{"compound": "a 6-atom Ir cluster on α-cristobalite SiO2(101) with 4.9 NH2 per nm²", "system": "unreacted with the surface", "method": "r2SCAN+rVV10", "remark": "this method missed its lab check; may include a change of the surface itself; the program warned about an electronic state; the surface is metastable, as it has a lower form", "energy of the heaped or upright form less the flat-lying form [eV]": -2.13}
{"compound": "Rh_5 on TiN(111):NH, with NH in all sites of the next N layer", "system": "without surface reaction", "method": "DFT-PBEsol", "remark": "the same calculation in r2SCAN+rVV10 missed its lab check; a lower flat form between the capping groups may have been missed; rests on an intact structure that is metastable against reacting with the surface; the program warned about an electronic state; an idealized termination", "energy of the heaped or upright form less the flat-lying form [eV]": -2.83}
{"compound": "a 2-atom Ru cluster on bare ZrN(100)", "system": "unreacted with the surface", "method": "RPBE", "remark": "the same calculation in r2SCAN+rVV10 missed its lab check; the program warned about an electronic state", "energy of the heaped or upright form less the flat-lying form [eV]": 1.68}
{"compound": "a 5-atom Rh cluster on Ta(110)", "system": "unreacted with the surface", "method": "DFT-PBEsol", "remark": "the same calculation in r2SCAN+rVV10 missed its lab check", "energy of the heaped or upright form less the flat-lying form [eV]": 3.21}
{"compound": "W_6 cluster on a 1T-HfS2 monolayer", "system": "without surface reaction", "method": "DFT-PBEsol", "remark": "the same calculation in r2SCAN+rVV10 missed its lab check; rests on an intact structure that is metastable against reacting with the surface; the flat form isn't level", "energy of the heaped or upright form less the flat-lying form [eV]": -2.93}
{"compound": "2-atom aluminum cluster supported on hydroxylated α-Al2O3(0001) bearing 15.3 bridging OH per square nanometre", "system": "without surface reaction", "method": "DFT-PBEsol", "remark": "the same calculation in r2SCAN+rVV10 missed its lab check", "energy of the heaped or upright form less the flat-lying form [eV]": 0.09}
{"compound": "homoepitaxial Pt cluster of 6 atoms on Pt(111)", "system": "without surface reaction", "method": "RPBE", "remark": "the same calculation in r2SCAN+rVV10 missed its lab check; a larger cell may hold a lower, longer shape", "energy of the heaped or upright form less the flat-lying form [eV]": 0.59}
{"compound": "Co_3 cluster on a 1T-PtSe2 monolayer", "system": "without surface reaction", "method": "r2SCAN+rVV10", "remark": "this method missed its lab check; rests on an intact structure that is metastable against reacting with the surface", "energy of the heaped or upright form less the flat-lying form [eV]": 0.44}
{"compound": "6-atom Ta cluster on bare θ-TaN(0001), ending in Ta", "system": "without surface reaction", "method": "r2SCAN+rVV10", "remark": "this method missed its lab check; a larger cell may hold a lower, longer shape; the program warned about an electronic state; the slab's magnetism may be an artefact", "energy of the heaped or upright form less the flat-lying form [eV]": -0.34}
{"compound": "adsorbed nickel cluster of 5 atoms on clean NiAl(110)", "system": "without surface reaction", "method": "r2SCAN+rVV10", "remark": "this method missed its lab check; the program warned about an electronic state", "energy of the heaped or upright form less the flat-lying form [eV]": 0.31}
{"compound": "a 4-atom W cluster on monolayer h-BN", "system": "unreacted with the surface", "method": "r2SCAN+rVV10 in VASP", "remark": "this method missed its lab check; the flat form isn't level", "energy of the heaped or upright form less the flat-lying form [eV]": -0.05}
{"compound": "4-atom Cu nucleus on an Ag(111) substrate", "system": "without surface reaction", "method": "DFT-PBEsol", "remark": "the same calculation in r2SCAN+rVV10 missed its lab check", "energy of the heaped or upright form less the flat-lying form [eV]": 0.44}
{"compound": "adsorbed antimony cluster of 5 atoms on clean GaN(10-10)", "system": "without surface reaction", "method": "DFT-PBEsol", "remark": "the same calculation in r2SCAN+rVV10 missed its lab check; a larger cell may hold a lower, longer shape", "energy of the heaped or upright form less the flat-lying form [eV]": 1.03}
{"compound": "adsorbed tungsten cluster of 4 atoms on single-layer WS2", "system": "without surface reaction", "method": "DFT-PBEsol", "remark": "the same calculation in r2SCAN+rVV10 missed its lab check; rests on an intact structure that is metastable against reacting with the surface", "energy of the heaped or upright form less the flat-lying form [eV]": -1.49}
{"compound": "2-atom Ni cluster on a free-standing MoS2 monolayer with 1/16 of the top-layer S atoms removed", "system": "without surface reaction", "method": "HSE06+D3(BJ)//r2SCAN+rVV10", "remark": "the same calculation in r2SCAN+rVV10 missed its lab check; only one of the forms has an atom in the vacancy", "energy of the heaped or upright form less the flat-lying form [eV]": 2.04}
{"compound": "adsorbed copper cluster of 6 atoms on clean RuO2(110)", "system": "without surface reaction", "method": "DFT-PBEsol", "remark": "the same calculation in r2SCAN+rVV10 missed its lab check; the slab's magnetism may be an artefact", "energy of the heaped or upright form less the flat-lying form [eV]": 0.01}